Computed values

HSE06 with spin–orbit coupling gives free carriers (electrons) in InGeS3 (space group C2/m) a Seebeck coefficient at 600 K and a carrier concentration of 1e+18 cm⁻³ of -547 uV/K, a Seebeck coefficient at 600 K and a carrier concentration of 1e+19 cm⁻³ of -352 uV/K, a Seebeck coefficient at 600 K and a carrier concentration of 1e+20 cm⁻³ of -175 uV/K and a Seebeck coefficient at 600 K and a carrier concentration of 1e+21 cm⁻³ of -42 uV/K.
r²SCAN with spin–orbit coupling predicts that electrons in NaIO2F2 (space group Cmcm) has a Seebeck coefficient at 600 K and a carrier concentration of 1e+18 cm⁻³ of -762 uV/K, a Seebeck coefficient at 600 K and a carrier concentration of 1e+19 cm⁻³ of -564 uV/K, a Seebeck coefficient at 600 K and a carrier concentration of 1e+20 cm⁻³ of -365 uV/K and a Seebeck coefficient at 600 K and a carrier concentration of 1e+21 cm⁻³ of -169 uV/K.
r²SCAN with spin–orbit coupling gives free carriers (electrons) in Ba2Mg2As2O (space group C2/m) a Seebeck coefficient at 600 K and a carrier concentration of 1e+18 cm⁻³ of -477 uV/K, a Seebeck coefficient at 600 K and a carrier concentration of 1e+19 cm⁻³ of -282 uV/K and a Seebeck coefficient at 600 K and a carrier concentration of 1e+20 cm⁻³ of -115 uV/K.
r²SCAN with spin–orbit coupling predicts that p-type transport in SrBiGaO5 (space group C2/c) has a Seebeck coefficient at 600 K and a carrier concentration of 1e+18 cm⁻³ of 781 uV/K, a Seebeck coefficient at 600 K and a carrier concentration of 1e+19 cm⁻³ of 582 uV/K, a Seebeck coefficient at 600 K and a carrier concentration of 1e+20 cm⁻³ of 384 uV/K and a Seebeck coefficient at 600 K and a carrier concentration of 1e+21 cm⁻³ of 184 uV/K.
HSE06 with spin–orbit coupling predicts that p-type transport in CuAlTeSe (space group I212121) has a Seebeck coefficient at 600 K and a carrier concentration of 1e+18 cm⁻³ of 600 uV/K, a Seebeck coefficient at 600 K and a carrier concentration of 1e+19 cm⁻³ of 405 uV/K, a Seebeck coefficient at 600 K and a carrier concentration of 1e+20 cm⁻³ of 227 uV/K and a Seebeck coefficient at 600 K and a carrier concentration of 1e+21 cm⁻³ of 111 uV/K.
HSE06 with spin–orbit coupling gives free carriers (electrons) in BaPd2Se4 (space group P21/m) a Seebeck coefficient at 600 K and a carrier concentration of 1e+18 cm⁻³ of -533 uV/K, a Seebeck coefficient at 600 K and a carrier concentration of 1e+19 cm⁻³ of -336 uV/K, a Seebeck coefficient at 600 K and a carrier concentration of 1e+20 cm⁻³ of -152 uV/K and a Seebeck coefficient at 600 K and a carrier concentration of 1e+21 cm⁻³ of -33 uV/K.
HSE06 with spin–orbit coupling predicts that p-type transport in NiPt2Se6 (space group C2/m) has a Seebeck coefficient at 600 K and a carrier concentration of 1e+18 cm⁻³ of -112 uV/K, a Seebeck coefficient at 600 K and a carrier concentration of 1e+19 cm⁻³ of -80 uV/K, a Seebeck coefficient at 600 K and a carrier concentration of 1e+20 cm⁻³ of 117 uV/K and a Seebeck coefficient at 600 K and a carrier concentration of 1e+21 cm⁻³ of 44 uV/K.
HSE06 with spin–orbit coupling predicts that free carriers (electrons) in zavaritskite (bismuth oxyfluoride) has a Seebeck coefficient at 600 K and a carrier concentration of 1e+18 cm⁻³ of -527 uV/K, a Seebeck coefficient at 600 K and a carrier concentration of 1e+19 cm⁻³ of -330 uV/K, a Seebeck coefficient at 600 K and a carrier concentration of 1e+20 cm⁻³ of -149 uV/K and a Seebeck coefficient at 600 K and a carrier concentration of 1e+21 cm⁻³ of -50 uV/K.
HSE06 with spin–orbit coupling gives free carriers (electrons) in Ge3SiO8 (space group P3221) a Seebeck coefficient at 600 K and a carrier concentration of 1e+18 cm⁻³ of -484 uV/K, a Seebeck coefficient at 600 K and a carrier concentration of 1e+19 cm⁻³ of -288 uV/K and a Seebeck coefficient at 600 K and a carrier concentration of 1e+20 cm⁻³ of -118 uV/K.
HSE06 with spin–orbit coupling gives free carriers (electrons) in SrBiCuOSe2 (space group P21/m) a Seebeck coefficient at 600 K and a carrier concentration of 1e+18 cm⁻³ of -606 uV/K, a Seebeck coefficient at 600 K and a carrier concentration of 1e+19 cm⁻³ of -408 uV/K, a Seebeck coefficient at 600 K and a carrier concentration of 1e+20 cm⁻³ of -210 uV/K and a Seebeck coefficient at 600 K and a carrier concentration of 1e+21 cm⁻³ of -28 uV/K.
HSE06 with spin–orbit coupling predicts that electrons in CsNa2BO3 (space group Pmmn) has a Seebeck coefficient at 600 K and a carrier concentration of 1e+18 cm⁻³ of -475 uV/K, a Seebeck coefficient at 600 K and a carrier concentration of 1e+19 cm⁻³ of -280 uV/K and a Seebeck coefficient at 600 K and a carrier concentration of 1e+20 cm⁻³ of -111 uV/K.
HSE06 with spin–orbit coupling predicts that electrons in La5AgSe8 (space group I-4) has a Seebeck coefficient at 600 K and a carrier concentration of 1e+18 cm⁻³ of -538 uV/K, a Seebeck coefficient at 600 K and a carrier concentration of 1e+19 cm⁻³ of -342 uV/K, a Seebeck coefficient at 600 K and a carrier concentration of 1e+20 cm⁻³ of -165 uV/K and a Seebeck coefficient at 600 K and a carrier concentration of 1e+21 cm⁻³ of -84 uV/K.